{"compound": "TiCu2", "system": "slab cut parallel to the (10-10) plane, ≈7 Å thick, Cu → Co substitution at the outermost Cu sites", "method": "PBEsol", "average DOS within approximately ±0.2 eV of the Fermi level [states/eV per atom]": 1.197, "near-EF spin polarization [%]": -23.61, "largest atomic spin magnetic moment [μB]": 0.892}